Experiment gives BeTe (F-43m) a band gap of 2.8 eV (indirect). HSE06 predicts that BeTe (beryllium telluride) in P4_2/mnm, tetragonal has a calculated energy gap of 2.63 eV. PBE predicts that PtBe in P4/mmm, tetragonal has an E_f of -0.74 eV atom⁻¹. HSE06+D3 predicts that TlPb2O2Br in P4mm, tetragonal has a calculated energy gap of 1.89 eV. HSE06 gives SrCeCu2O4 in C2/c, monoclinic a calculated energy gap of 2.71 eV. r2SCAN gives Sc3AlO6 in R-3, rhombohedral a density of 3.90 g/cm3, an energy above the convex hull of competing phases of -1 meV per atom and an E_coh of 6.99 eV atom⁻¹. r2SCAN gives Pd4InGaAl2 in P21 a V/N of 15.4 Å³ per atom. r²SCAN+rVV10 predicts that Hg4SiO4 in I4_1/a, tetragonal has a V/N of 19.2 Å³ per atom. VASP (PBE, half hole) predicts that the Cl–Si(O)–Si–Br dimer structure has a ΔEB(Si 2p) of the right atom of 0.57 eV. r²SCAN+rVV10 predicts that LiTiON in P-3m1, trigonal has an E_f of -1.98 eV atom⁻¹. r²SCAN+rVV10 predicts that Cs2CuHS2 in P2_1/m, monoclinic has a V/N of 31.1 Å³ per atom. r2SCAN gives the (0001) surface of Ba2Ir3Ag in R-3m, rhombohedral a surface energy γ of 0.68 J m⁻². r2SCAN gives Y2NiIr in Fm-3m, cubic an E_f of -0.63 eV atom⁻¹. HSE06 predicts that MgCdP2O7 in P2_1/c, monoclinic has a calculated energy gap of 5.51 eV. r2SCAN gives CaLaCuO4 in I4mm a calculated energy gap of 0.67 eV. r²SCAN+rVV10, against HSE06's band edges gives Zn replacing Al (ZnAl) in LiAlTe2 (lithium aluminum telluride) in I-42d, tetragonal an acceptor ionization energy of 0.65 eV and an energy separation between the deepest defect level and the nearest band edge of 0.65 eV. Our DFT code (PBEsol) predicts that Si: silicon with 2 B added and 4 Si removed, in charge state −1, structure 203e9a has an energy referenced to the starting point of -3.14 eV.